DFT results

PBEsol predicts that Si: the Si(001) surface with 1 N and 3 O added, structure 0ab369 has a relative energy (starting structure = 0) of -4.36 eV.